First-principles data

DFT-PBEsol predicts that Cu3LaSb2 (P-3m1) has a formation enthalpy of -0.39 eV atom⁻¹.

DFT-r2SCAN predicts that In2CuPtLa (P4/nmm) (remark: doubtful: it includes the strain energy of another functional's geometry) has a formation enthalpy of -0.66 eV atom⁻¹.

MS2 predicts that Au3LiNaKP2 (R3m) (remark: doubtful: it includes the strain energy of another functional's geometry) has a formation enthalpy of -0.38 eV atom⁻¹.

r²SCAN+rVV10 gives WTi5 (P6/mmm) (remark: doubtful: it includes the strain energy of another functional's geometry) a formation enthalpy of 0.06 eV atom⁻¹.

LAK predicts that Mg3NiMn2 (P4/mmm) (remark: doubtful: it includes the strain energy of another functional's geometry) has a formation enthalpy of 0.09 eV atom⁻¹.

r²SCAN+D3(BJ)-ATM gives HfHgN2 (P3m1) a formation enthalpy of -0.68 eV atom⁻¹.

DFT-PBEsol predicts that Ga5InN3As3 (Pmm2) has a formation enthalpy of -0.20 eV atom⁻¹.

rVV10 gives MoVS3Se (P3m1) a formation enthalpy of -0.88 eV atom⁻¹.

DFT-HSE06 gives PtPd2Sn (P4/mmm) (remark: doubtful: it includes the strain energy of another functional's geometry) a formation enthalpy of -0.65 eV atom⁻¹.

DFT-r2SCAN predicts that Al4AuCaGe2 (R-3m) has a formation enthalpy of -0.49 eV atom⁻¹.

N12 gives AlPd6Sb (Amm2) (remark: doubtful: it includes the strain energy of another functional's geometry) a formation enthalpy of -0.58 eV atom⁻¹.

DFT-PBEsol gives Tl2NbBr2I4 (I4/mmm) a formation enthalpy of -0.79 eV atom⁻¹.